crystal & space group & case & theory & remark & result \\
\hline
cubic diamond (C) & - & $\mathrm{Be_{C}}$–$\mathrm{Sn_{C}}$ center, charge -1, spin 1/2, about C3v symmetry, nucleus: C with 4 C at 1.54 Å, 3.95 Å from the atom with the most spin & r2SCAN on HSE06 geometries & - & net unpaired spin inside the atomic Voronoi polyhedron 0.003 electrons \\
monoclinic HfO2 & P21/c & Ca on Hf's site next to W on Hf's site, charge -1, spin 1/2, about C1 symmetry, nucleus: W with 7 O at 1.90 to 2.22 Å, part of the defect and with the most spin & r2SCAN on HSE06 geometries & - & net unpaired spin inside the atomic Voronoi polyhedron 0.726 electrons \\
wurtzite GaN & P6$_{3}$mc & $\mathrm{Be_{Ga}}$–$\mathrm{Fe_{Ga}}$ center, charge -1, spin 5/2, about C1 symmetry, nucleus: Fe with 4 N at 1.95 to 1.99 Å, part of the defect and with the most spin & r2SCAN on HSE06 geometries & - & net unpaired spin inside the atomic Voronoi polyhedron 3.992 electrons \\
diamond cubic Si & - & $\mathrm{Au_{Si}}$–$\mathrm{Fe_{i}}$ center, charge 0, spin 3/2, about Cs symmetry, nucleus: Si with 4 Si at 2.34 to 2.35 Å, 4.74 Å from the atom with the most spin, mean of 2 alike & PBEsol on HSE06 geometries & another electronic state than HSE06's; not a gapped ground state in this method & net unpaired spin inside the atomic Voronoi polyhedron 0.029 electrons \\
zircon-type HfSiO$_{4}$ & - & $\mathrm{Si_{Hf}}$–$\mathrm{Si_{Hf}}$ center, charge -1, spin 1/2, about C1 symmetry, nucleus: Si with 4 O at 1.67 to 2.07 Å, part of the defect and with the most spin & PBEsol on HSE06 geometries & this charge is never the stable one & net unpaired spin inside the atomic Voronoi polyhedron 0.543 electrons \\
HfZrO$_{4}$ & Pc & $\mathrm{C_{O}}$–$\mathrm{Si_{Hf}}$ center, polar orthorhombic phase, Hf and Zr in alternate (001) planes, charge +1, spin 1/2, on the O site with 2 Hf and 1 Zr at a mean 2.11 Å, about C1 symmetry, nucleus: Hf with 7 O at 2.09 to 2.24 Å, 3.11 Å from the atom with the most spin & r2SCAN on HSE06 geometries & - & net unpaired spin inside the atomic Voronoi polyhedron 0.009 electrons \\
Si2N2O & Cmc21 & Sc on Si's site, charge 0, spin 1/2, about C1 symmetry, nucleus: Si with 1 O at 1.62 Å and 3 N at 1.71 to 1.75 Å, 1.75 Å from the atom with the most spin & r2SCAN on HSE06 geometries & - & net unpaired spin inside the atomic Voronoi polyhedron -0.003 electrons \\
4H-SiC & - & complex formed by Mg replacing Si and vanadium replacing Si, 4H polytype, charge -2, spin 1/2, on the quasi-cubic site of Si and the quasi-cubic site of Si, about C1 symmetry, nucleus: Si with 4 C at 1.85 to 1.89 Å, 3.1 Å from the atom with the most spin & HSE06 & - & net unpaired spin inside the atomic Voronoi polyhedron 0.007 electrons; N$_{s}$↑ − N$_{s}$↓ in the atom's PAW sphere 0.003 electrons; integrated p spin density inside the atomic PAW sphere 0.004 electrons \\
zinc-blende GaAs & F$\bar{4}$3m & $\mathrm{Mn_{Ga}}$ center, charge -1, spin 5/2, about Td symmetry, nucleus: Ga with 4 As at 2.42 to 2.47 Å, 4.02 Å from the atom with the most spin, mean of 12 alike & PBEsol on HSE06 geometries & - & net unpaired spin inside the atomic Voronoi polyhedron 0.017 electrons \\
w-AlN & - & $\mathrm{Hf_{Al}}$–$\mathrm{Si_{Al}}$ center, charge +1, spin 1/2, about C1 symmetry, nucleus: Hf with 5 N at 2.02 to 2.76 Å, part of the defect and with the most spin & HSE06 & sensitive to the k-mesh & net unpaired spin inside the atomic Voronoi polyhedron 0.489 electrons; N$_{s}$↑ − N$_{s}$↓ in the atom's PAW sphere 0.004 electrons; integrated p spin density inside the atomic PAW sphere 0.003 electrons; atomic d spin population ρ$_{d}$ (PAW sphere) 0.403 electrons \\
cubic Y$_{2}$O$_{3}$ & Ia$\bar{3}$ & $\mathrm{Sc_{Y}}$ center, charge +1, spin 1/2, on the Y site with 6 O at a mean 2.28 Å, about C1 symmetry, nucleus: Y with 6 O at 2.16 to 2.64 Å, 2.64 Å from the atom with the most spin & DD-PBE0 on HSE06 geometries & - & net unpaired spin inside the atomic Voronoi polyhedron 0.000 electrons \\
rutile SnO$_{2}$ & P4$_{2}$/mnm & $\mathrm{Cu_{Sn}}$ center, charge 0, spin 3/2, about C2v symmetry, nucleus: Cu with 6 O at 1.92 to 2.08 Å, part of the defect and with the most spin & DD-PBE0 on HSE06 geometries & the ground state is unsure & net unpaired spin inside the atomic Voronoi polyhedron 1.090 electrons \\
beta-Ga$_{2}$O$_{3}$ & - & $\mathrm{F_{O}}$–$\mathrm{Mg_{Ga}}$ center, charge +1, spin 1/2, on the O site with 3 Ga at a mean 1.91 Å and the Ga site with 6 O at a mean 2.00 Å, about C1 symmetry, nucleus: F with 1 Ga at 1.90 Å and 1 Mg at 2.11 Å, part of the defect, 3.1 Å from the atom with the most spin & PBEsol on HSE06 geometries & - & net unpaired spin inside the atomic Voronoi polyhedron 0.000 electrons \\
wurtzite ZnO & - & $\mathrm{Rh_{Zn}}$ center, charge 0, spin 3/2, about C3v symmetry, nucleus: Rh with 4 O at 2.11 to 2.14 Å, part of the defect and with the most spin & PBEsol on HSE06 geometries & - & net unpaired spin inside the atomic Voronoi polyhedron 2.128 electrons \\
quartz (SiO$_{2}$) & P3$_{2}$21 & $\mathrm{Cd_{Si}}$ center, charge +2, spin 2, about C2 symmetry, nucleus: Si with 4 O at 1.60 to 1.63 Å, 3.59 Å from the atom with the most spin, mean of 2 alike & DD-PBE0 on HSE06 geometries & a lower, rearranged state exists; the ground state is unsure & net unpaired spin inside the atomic Voronoi polyhedron 0.000 electrons \\
zinc-blende GaP & - & $\mathrm{O_{P}}$–$\mathrm{H_{i}}$ center, charge +1, spin 1/2, about Cs symmetry, nucleus: Ga with 1 H at 2.19 Å and 3 P at 2.33 to 2.34 Å, with the most spin & r2SCAN on HSE06 geometries & this charge is never the stable one & net unpaired spin inside the atomic Voronoi polyhedron 0.275 electrons \\
h-BN & P6$_{3}$/mmc & $\mathrm{Al_{B}}$–$\mathrm{B_{N}}$ center, at the measured lattice, charge +1, spin 1/2, about Cs symmetry, nucleus: Al with 3 N at 1.77 to 1.99 Å, part of the defect, 2.19 Å from the atom with the most spin & r2SCAN on HSE06 geometries & - & net unpaired spin inside the atomic Voronoi polyhedron 0.124 electrons \\
rutile GeO$_{2}$ & - & $\mathrm{Pt_{Ge}}$ center, charge +1, spin 1/2, about D2h symmetry, nucleus: Ge with 6 O at 1.85 to 1.92 Å, 2.94 Å from the atom with the most spin, mean of 2 alike & PBEsol on HSE06 geometries & - & net unpaired spin inside the atomic Voronoi polyhedron -0.001 electrons \\
monoclinic ZrO2 & P21/c & Cl on O's site next to N on O's site, charge -1, spin 1/2, on the O site with 4 Zr at a mean 2.21 Å and the O site with 3 Zr at a mean 2.09 Å, about C1 symmetry, nucleus: Zr with 7 O at 2.04 to 2.31 Å, 3.27 Å from the atom with the most spin & PBEsol on HSE06 geometries & - & net unpaired spin inside the atomic Voronoi polyhedron 0.027 electrons \\
hexagonal La$_{2}$O$_{3}$ & P$\bar{3}$m1 & $\mathrm{N_{O}}$–$\mathrm{v_{O}}$ center, charge 0, spin 1/2, on the O site with 6 La at a mean 2.73 Å and the O site with 4 La at a mean 2.39 Å, about Cs symmetry, nucleus: La with 6 O at 2.30 to 2.74 Å, 5.66 Å from the atom with the most spin & r2SCAN on HSE06 geometries & - & net unpaired spin inside the atomic Voronoi polyhedron 0.111 electrons \\
rutile TiO2 & P42/mnm & Al on Ti's site next to F on O's site, charge +1, spin 1/2, about C1 symmetry, nucleus: F with 1 Al at 1.92 Å and 2 Ti at 2.16 to 2.21 Å, part of the defect, 2.78 Å from the atom with the most spin & HSE06 & - & net unpaired spin inside the atomic Voronoi polyhedron -0.001 electrons; integrated p spin density inside the atomic PAW sphere -0.001 electrons \\
zircon-type ZrSiO$_{4}$ & - & $\mathrm{Al_{Si}}$–$\mathrm{H_{i}}$ center, charge +1, spin 1/2, about C1 symmetry, nucleus: Si with 4 O at 1.62 to 1.63 Å, 3.44 Å from the atom with the most spin & HSE06 & - & net unpaired spin inside the atomic Voronoi polyhedron -0.001 electrons; integrated p spin density inside the atomic PAW sphere -0.001 electrons \\
zinc-blende SiGe & F$\bar{4}$3m & $\mathrm{Cd_{Si}}$ center, an ordered alloy, charge 0, spin 1, about C3v symmetry, nucleus: Si with 4 Ge at 2.37 to 2.41 Å, 4.79 Å from the atom with the most spin, mean of 3 alike & DD-PBE0 on HSE06 geometries & the ground state is unsure; probably depends on the cell's size & net unpaired spin inside the atomic Voronoi polyhedron 0.015 electrons \\
diamond-cubic Ge & Fd-3m & Mg on Ge's site, at the measured lattice, charge -1, spin 1/2, about Cs symmetry, nucleus: Ge with 4 Ge at 2.42 to 2.45 Å, 2.42 Å from the atom with the most spin & PBEsol on HSE06 geometries & not fully relaxed; probably depends on the cell's size; sensitive to the k-mesh & net unpaired spin inside the atomic Voronoi polyhedron 0.012 electrons \\